Simulation summary

r2SCAN+rVV10//rev-vdW-DF2 predicts that the reaction Ni(CH3N(CH3)CH2C(CH3)O)(dmap)* → Ni(dmap)* + CH3N(CH3)CH2C(CH3)O* on Ni/Si-terminated NiSi(111) (dmap: 1-dimethylamino-2-propoxide) (remark: the same calculation in rev-vdW-DF2 missed its lab check; the saddle has no imaginary mode on a rigid slab; the surface itself rearranges; further bonds break past the saddle) has an Ea from the adsorbed reactant of 0.39 eV.

optB88-vdW//rev-vdW-DF2 predicts that the reaction MoCp(NH)* → Mo(NH)* + (Cp)* on Mo/N-terminated β-Mo2N(001) (remark: the same calculation in rev-vdW-DF2 missed its lab check; the saddle has no imaginary mode on a rigid slab; close to its periodic image, so may depend on the cell's size; a much lower path may exist; DFT didn't follow the whole path) has an Ea from the adsorbed reactant of 1.84 eV.

RPBE//rev-vdW-DF2 gives Si(CH3)(OH)(a) → CH3(a) + SiOH(a) on the ruthenium (0001) surface an Ea from the adsorbed reactant of 0.49 eV.

optB88-vdW//rev-vdW-DF2 predicts that CHCHCCCHO(a) → CCCHO(a) + C2H2(a) on the molybdenum (321) surface (remark: the same calculation in rev-vdW-DF2 missed its lab check) has an Ea from the adsorbed reactant of 0.62 eV.

optB88-vdW//rev-vdW-DF2 predicts that the reaction cyclo[CH(O)CHCHCHCHCH]* → C6H6* + O* on Rh(111) (remark: the same calculation in rev-vdW-DF2 missed its lab check) has an Ea from the adsorbed reactant of 0.68 eV.

RPBE//rev-vdW-DF2 predicts that the reaction SiH2SiH2* → 2 SiH2* on Si-terminated hexagonal MoSi2(10-11) (remark: the saddle has no imaginary mode on a rigid slab) has an Ea from the adsorbed reactant of 0.24 eV.

rev-vdW-DF2 predicts that SiI2CH3* dissociation to CH3* + SiI2* on TaSi2(10-12)-Si (remark: this method missed its lab check) has an Ea from the adsorbed reactant of 1.07 eV.

RPBE//rev-vdW-DF2 gives CCCCC(a) → CCC(a) + C2(a) on the iridium (111) surface an Ea from the adsorbed reactant of 1.74 eV.